Simulation summary

Q: What does r2SCAN+D3(BJ)-ATM+SOC give for a Ca_Ga[0] center (site 2 of 3) in Ca2Cu3ZnGa4 (P-4m2, no. 115) (cell size N_atoms = 30)?
A: The DOS within ~0.4 eV of E_F is 0.393 states/eV per atom.

Task: estimate the DFT (r2SCAN) result for a Vac_Zn[0] center (site 3 of 3) in Sr4Zn3Si (Pmm2, no. 25) (cell size N_atoms = 32).
Answer: DOS within ~0.4 eV of E_F 0.701 states/eV per atom

Task: estimate the hybrid DFT (HSE06) result for a Cd_Cu center in Y2CuTe (P2_1/m, no. 11) (1 out of 8).
Answer: DOS within ~0.4 eV of E_F 0.530 states/eV per atom

Task: estimate the DFT-PBEsol result for a neutral Ni vacancy in Rh2NiAl4 (R-3m) (28-atom cell).
Answer: DOS within ~0.4 eV of E_F 0.324 states/eV per atom